DFT results

rearranged clean β-Ga2O3(010) + 10.2 adsorbed HCl per nm², periodic surface cell, 1.37 nm² in area by r2SCAN+rVV10 (remark: a rebuilt layer, which a real surface needn't reach) => mean net atomic charge (Bader) after modification, surface Ga with 1 added Cl neighbours 1.95 e, mean interatomic distance along intact Ga–O back bonds in the modified surface, for surface Ga binding 1 added Cl 1.963 Å